Computed values

Pd₂Au₃Sn₂ (space group C2/m)
functional: r²SCAN
mean Bader charge (Pd): -0.36 e
mean Bader charge (Au): -0.26 e
mean Bader charge (Sn): 0.75 e

Ag4Zn8Al (space group Pmm2)
functional: r²SCAN
mean Bader charge (Ag): -0.35 e
mean Bader charge (Zn): 0.08 e
mean Bader charge (Al): 0.79 e

Na₂AgMnBr₅ (space group Cmc2₁)
functional: r2SCAN+U+rVV10
mean Bader charge (Na): 0.89 e
mean Bader charge (Ag): 0.48 e
mean Bader charge (Mn): 1.31 e
mean Bader charge (Br): -0.72 e

Sr13Ca3 (space group Amm2)
functional: r²SCAN
mean Bader charge (Sr): 0.27 e
mean Bader charge (Ca): -1.15 e

Na₆CoF₈ (space group Fm3̄m)
functional: r2SCAN+U
mean Bader charge (Na): 0.90 e
mean Bader charge (Co): 1.50 e
mean Bader charge (F): -0.86 e

BaSr₂CaCu (space group P4/mmm)
functional: r²SCAN
mean Bader charge (Ba): 0.85 e
mean Bader charge (Sr): 1.02 e
mean Bader charge (Ca): -0.97 e
mean Bader charge (Cu): -1.91 e

CaNb₂O₃(PO₄)₂ (space group C2/c)
functional: r²SCAN
mean Bader charge (Ca): 1.67 e
mean Bader charge (Nb): 2.97 e
mean Bader charge (P): 3.90 e
mean Bader charge (O): -1.40 e

Lu₂CBr₂ (space group R3̄m)
functional: r2SCAN+rVV10
mean Bader charge (Lu): 1.85 e
mean Bader charge (C): -2.29 e
mean Bader charge (Br): -0.71 e

MnPdAu4 (space group C2/m)
functional: r²SCAN
mean Bader charge (Mn): 1.07 e
mean Bader charge (Pd): -0.09 e
mean Bader charge (Au): -0.24 e

PdGeSbO₆ (space group C2/c)
functional: r²SCAN
mean Bader charge (Pd): 1.42 e
mean Bader charge (Ge): 2.53 e
mean Bader charge (Sb): 3.06 e
mean Bader charge (O): -1.17 e

Au₄InBi (space group Cmcm)
functional: r²SCAN
mean Bader charge (Au): -0.37 e
mean Bader charge (In): 0.78 e
mean Bader charge (Bi): 0.70 e

KZn₄As₃ (space group R3̄m)
functional: r²SCAN
mean Bader charge (K): 0.78 e
mean Bader charge (Zn): 0.57 e
mean Bader charge (As): -1.02 e